Simulation summary

Calculations on CrVO4 (Pnma, #62) with r2SCAN+U yield a net magnetic moment μ of 0.00 μ_B/atom.